DD-PBE0 predicts that Ga substituting for Ti in Ba2TiO4 [P21/c] (1 in 4) (remark: doubtful) has a calculated widest gap near the Fermi level of 3.271 eV. HSE06 predicts that a 2D slab of monoclinic PbGeI4 [C2/m] (2L) has an electron affinity of 3.67 eV. HSE06 gives CaCo2Sb2 [I4/mmm] a density of states within about 0.2 eV of the Fermi level of 0.377 states/eV per atom, a spin polarisation near the Fermi level of -50.07 % and a largest spin moment on one atom of 1.701 μB. GGA-PBEsol gives the In_Mg defect in tetragonal Mg4YPt2 [P4_2/mnm] (substitution level 1/32) a substitution energy of -0.19 eV. r²SCAN+D3(BJ) gives the As_O defect (site 6 of 6) in triclinic ordered SrHf0.75Zr0.25O3 [P-1] (substitution level 1/24) (remark: doubtful: it includes the strain energy of another functional's geometry) a substitution energy of 8.57 eV. GGA-PBEsol predicts that tetragonal Au8Ge [I4/mmm] has a calculated band gap of 0.00 eV. r²SCAN gives the Hf_Ta defect in cubic TaCoSi [F-43m] (substitution level 1/8) a lattice constant a of 5.610 Å, a mean distance from the doped site to its 4 nearest neighbours of 2.482 Å and a change in volume per atom of 0.969 %. r²SCAN predicts that the Pb_Cr defect in β-chromium(III) arsenate (substitution level 1/8) has a lattice constant a of 9.064 Å, a lattice constant b of 6.414 Å, a lattice constant c of 4.825 Å, a mean distance from the doped site to its 6 nearest neighbours of 2.295 Å and a change in volume per atom of 4.292 %. HISS gives Te substituting for S (site 3 of 7) in a sheet of W5S7Se3 (1 in 14) (remark: doubtful) an ionization potential of 5.94 eV. GGA-PBEsol predicts that MgGeAsP [I212121] has a transverse speed of sound in a polycrystal of 2.753 km/s and an elastic Debye temperature of 321.0 K. r²SCAN gives tetragonal ordered Ta0.5Nb2.5W [I4/mmm] a volume of 17.4 Å³ per atom. rVV10 gives the Sn_i^{0} defect in triclinic ordered Sn0.6Ge0.4Se2 [P-1] (30-atom supercell) a density of states within about 0.4 eV of the Fermi level of 0.298 states/eV per atom. HSE06+D3(BJ) gives monoclinic ordered ZrTe1.25S0.75 [Cm] a density of states within about 0.4 eV of the Fermi level of 0.144 states/eV per atom. GAM gives a (010) slab of orthorhombic ZrCuGa [Pnma] (slab thickness = 4.1 Å) a work function of 4.17 eV. r²SCAN predicts that a neutral Ag vacancy (site 3 of 3) in Ag5Cu2 [I4/mmm] (35-atom cell) has a density of states within about 0.4 eV of the Fermi level of 0.266 states/eV per atom. HISS predicts that a (010) slab of monoclinic ferric arsenate (slab thickness = 12.2 Å) (remark: not the ground state) has a largest spin moment on one atom of 4.160 μB.